Computed values

CO<sub>2</sub> on CO-precovered Rh(111) (9.9 CO/nm²), 1.01 nm² cell by RPBE//rev-vdW-DF2 (remark: the same calculation in rev-vdW-DF2 missed its lab check on clean surfaces) → adsorption energy (negative if bound) 0.43 eV, change in adsorption energy from the clean surface (positive if weaker) 0.32 eV
wz-GaN:Ca,Ti with 4.17% Ca and 4.17% Ti as percentages of all cation sites, stress-free, one quasi-random Ga44Ca2Ti2N48 cell by LDA (remark: the same calculation in r2SCAN+rVV10 missed its lab check) → optical permittivity perpendicular to c 5.88, optical permittivity along c 6.07
a-SiO<sub>2</sub> with an OH site density of 4.1 sites/nm², reaction O-H* + Hf(MeCp)2Me(OMe) → O-Hf(MeCp)2Me* + MeOH (Hf(MeCp)2Me(OMe) = methoxo(methyl)bis(methylcyclopentadienyl)hafnium) at a full inhibitor layer of acetic acid (bound by AcOH + OH* → C2H3O2* + H2O; 3.4 per nm²), 1.45 nm² cell by r2SCAN+rVV10 (remark: not checked against measurements; a spectator ligand has slipped on or left its metal; one patch of a glass that a learned potential made; the slab has a lower form) → reaction energy (from the separated reactants to the adsorbed products) 1.15 eV, reaction energy (from the separated reactants to the separated products) 1.37 eV
wet-etch step in which HF and H<sub>3</sub>O⁺ in water jointly break the Si-O bond of the SiO<sub>2</sub> cluster model Si(OSiH<sub>3</sub>)<sub>2</sub>(OCH<sub>3</sub>)-OSiH<sub>3</sub>, 3 further explicit waters, etchant at 1 mol/L, its parts already together, associative path by ωB97M-V/C-PCM//B3LYP-D4 (remark: this method missed its lab check) → Gibbs energy barrier at 25 °C (largest rise from the reactants or any minimum reached first) 61.5 kJ/mol, log10 of the Eyring rate per bond in s⁻¹ (25 °C, 1 mol/L of preassociated etchant) 2.0
3-atom Mn cluster on the Ru(0001) surface, lowest flat-lying form by r2SCAN+rVV10 → shortest Mn-Mn distance within the cluster 2.86 Å, shortest distance to a surface Ru atom 2.51 Å, net Bader charge on the cluster 1.43 e, net Hirshfeld spin moment on the cluster 4.3 μB, adhesion energy against the free cluster frozen in this shape (positive if bound) 9.20 eV
HCl* + * → Cl* + H* on Ni/Si-terminated NiSi(111), with * a surface site by optB88-vdW//rev-vdW-DF2 (remark: the same calculation in rev-vdW-DF2 missed its lab check) → activation barrier from the adsorbed reactant 0.10 eV, energy of the transition state relative to the gas-phase reactant -0.21 eV
CCHC adsorbate on the Si termination of HfSi(210) (axis convention b < c < a) by rev-vdW-DF2 → net Bader charge on the adsorbate -2.61 e, work function change on adsorption (one adsorbate per 1.07 nm²) 0.18 eV, highest harmonic wavenumber of the adsorbate 2950 cm-1
cubic InSb (#216), Si on In's site at the intrinsic stacking fault on (111), charge +1 by HSE06 on r2SCAN geometries (VASP) (remark: not checked against measurements; the reference site may not be converged; uncertain by about 0.005 eV from the potential step across the fault) → segregation energy (on the site nearest the fault plane, negative if bound, from the side of the polar fault on which the guest's energy is lower) 0.010 eV, segregation energy (on the lowest site near the fault, negative if bound, from the side of the polar fault on which the guest's energy is lower) 0.000 eV
SiH2(NHtBu)2 adsorbed on TiN(111), with a full layer of O in the places of the next N, coverage 0.68 per nm², intact by vdW-DF2 (remark: not checked against measurements; an idealized termination; at best metastable, as a reacted form is lower in r2SCAN+rVV10; a bond of the surface opens) → adsorption energy (negative if bound) -1.89 eV
AlH2 adsorbed on Al-terminated θ-CuAl2(001) by rev-vdW-DF2 → shortest bond from adsorbate Al to surface Cu 2.57 Å, shortest bond from adsorbate Al to surface Al 2.71 Å, shortest bond from adsorbate H to surface Al 1.76 Å, longest Al-H bond length within the adsorbate 1.79 Å
gas-phase dissociative ionization e⁻ + PH2(SMe) → PH(SMe) + H⁺ + 2 e⁻ by B2GP-PLYP-D3(BJ)//ωB97X-D3(BJ) (remark: not checked against measurements) → thermochemical threshold energy at 0 K 16.62 eV
the aqueous cleavage of the Sn-O bond of Sn(OH)3-OSn(OH)2CH3 (a cluster model of a tin-oxo resist) by F⁻, 3 further explicit waters, etchant at 1 mol/L, a path on which the metal first binds the new group by ωB97M-V/SMD//B3LYP-D4 (remark: this method missed its lab check; includes the metal's uptake of water; the metal may hold too few waters; forms with a further bridge, which can be much lower, were left out) → electronic energy of the reactant complex relative to the separated reactants -115.3 kJ/mol, electronic energy of the first transition state relative to the separated reactants (Sn-F forms and H transfer) -86.1 kJ/mol, electronic energy of the intermediate relative to the separated reactants (with the bond whole and a new group other than water on the metal) -160.7 kJ/mol, electronic energy of the second transition state relative to the separated reactants (Sn-O breaks) -112.4 kJ/mol, electronic energy of the product complex relative to the separated reactants -124.4 kJ/mol